DFT results

With r2SCAN, we obtain for tetragonal Al2 Cu3 Ga2 (No. 123) an E_form of -0.13 eV/atom.